## TcCl3 (C2/m)
TASK results
calculated band gap: 0.00 eV

## TiAuCu2 intermetallic (Fm-3m, no. 225)
r2SCAN meta-GGA results
ρ: 11.09 g/cm3
average nearest-neighbor distance ⟨d_NN⟩: 2.625 angstrom
unit cell dimension a: 6.063 angstrom
avg. distance from Ti to its 12 NNs: 2.761 angstrom

## Ta5WRu4 intermetallic (P4/mmm, no. 123), (110) slab, 6.8 Å thick layer
HSE06 hybrid DFT results
calculated band gap: 0.00 eV

## Sr2BN2F (Pnma, no. 62), Al substituting for B, with 25% aluminum
HSE06 hybrid DFT results
unit cell dimension a: 9.789 angstrom
length of lattice vector b: 3.923 angstrom
c: 10.70 angstrom
doped-site bond distance d_avg, averaged over the 2 nearest neighbours: 1.716 angstrom
relative change in volume per atom: 4.148 %

## Cd2TaNbO7 (Cm)
GGA-PBEsol results
lowest photon energy hν with α ≥ 10 μm⁻¹: 3.688 eV
reflectance at 589 nm: 14.00 %
optical constant n at 589 nm: 2.195
k (589 nm): 0.000
optical constant n at 193 nm: 2.264
k (193 nm): 0.928

## SnPbTi2O6 (I4mm)
PBEsol+U results
remark: doubtful: it relaxed to a cell whose proportions differ from the given one's by over 8%
harmonic average of the effective mass of holes over crystal directions: 0.541 mₑ

## platinum nickel silicide (Pt2NiSi4) (R-3m, no. 166), (10-11) slab, 9.7 Å thick layer
mBEEF results
density of states within about 0.2 eV of the Fermi energy: 0.383 states/eV per atom

## lead cadmium tin selenide (Pb2Cd2SnSe5) (R-3m, no. 166)
HSE06 hybrid DFT results
remark: doubtful: it includes the strain energy of another functional's geometry
formation enthalpy: -0.56 eV per atom

## Zr2Ti3Ir intermetallic (R-3m, no. 166), Hf substituting for Zr, 1 in every 8 substituted
r²SCAN+D3(BJ) results
density of states within about 0.4 eV of the Fermi energy: 1.083 states/eV per atom

## BaScIrO6 (P312)
r²SCAN+rVV10 results
density of states within about 0.2 eV of the Fermi energy: 0.509 states/eV per atom
spin polarization near the Fermi level: 99.96 %
maximum local spin moment: 0.908 μ_B

## ordered Mg0.2Zn0.8Se (I-4, no. 82), (100) slab, 13.5 Å thick layer
GGA-PBEsol results
specific surface energy: 0.77 J m-2

## NbFeGe (Pnma), (100) surface, 12.5 Å film
HSE03 results
calculated band gap: 0.00 eV

## Sc5CoAg4 intermetallic (P4/mmm, no. 123), (110) slab, 4.6 Å thick layer
DFT-LDA results
work function φ: 3.14 eV

## Fe2PtAu intermetallic (P4/mmm, no. 123), (110) slab, 7.6 Å thick layer
PBEsol+DMFT results
largest long-lived d-shell local moment in the paramagnetic state: 2.858 μ_B
largest instantaneous d-shell magnetic moment: 2.970 μ_B

## iron aluminum germanide (FeAl6Ge2) (P31m, no. 157), As substituting for Ge, 1 in every 12 substituted
GGA-PBEsol results
energy of substitution: -0.25 eV

## HoPt2 intermetallic (Fd-3m, no. 227), neutral missing Pt atom, holmium-rich, 24 atoms/cell
GGA-PBEsol results
ΔE_f: 0.76 eV